DFT results

Within hybrid DFT (HSE06), a vanadium substitutional on Si next to a C vacancy defect in 4H-SiC (4H polytype, charge 0, spin 1/2, on the hexagonal site of C and the hexagonal site of Si, about Cs symmetry, nucleus: Si with 3 C at 1.86 to 1.90 Å, 2.79 Å from the atom with the most spin, mean of 2 alike) (remark: the isotropic part lacks core polarization) is found to have a ²⁹Si isotropic hf coupling (Axx + Ayy + Azz)/3 of 33.9 MHz and an anisotropic ²⁹Si hyperfine constant b (A∥ = a + 2b) of -1.74 MHz.
Within PBEsol on HSE06 geometries, Pt on Si's site next to Se on Si's site in diamond cubic Si (Fd-3m) (charge +1, spin 1/2, about C1 symmetry, nucleus: Si with 4 Si at 2.35 to 2.36 Å, 3.87 Å from the atom with the most spin) (remark: sensitive to the k-mesh; rough, as it's sensitive to the k-mesh; the isotropic part lacks core polarization) is found to have a ²⁹Si isotropic hf coupling (Axx + Ayy + Azz)/3 of -17.1 MHz and an anisotropic ²⁹Si hyperfine constant b (A∥ = a + 2b) of -3.05 MHz.
Within DD-PBE0 on HSE06 geometries, a Tc substitutional on Si (TcSi) in beta-Si3N4 (P63/m) (charge -2, spin 1/2, about C1 symmetry, nucleus: Si with 4 N at 1.64 to 1.77 Å, 3.03 Å from the atom with the most spin) (remark: the isotropic part lacks core polarization) is found to have a ²⁹Si isotropic hf coupling (Axx + Ayy + Azz)/3 of -13.6 MHz and an anisotropic ²⁹Si hyperfine constant b (A∥ = a + 2b) of -1.16 MHz.